N12 run on AgMgKSe2 [Cmme], neutral K-on-Ag antisite defect (K_Ag), 30-atom cell, from the pure elements finished: energy of formation = -0.88 eV
vdW-DF-C09 run on Al2HfSc9 [P4/mmm], neutral missing Sc atom (v_Sc) (site 4 of 4), 24-atom cell, from the pure elements (remark: doubtful: it includes the strain energy of another functional's geometry) finished: energy of formation = 2.19 eV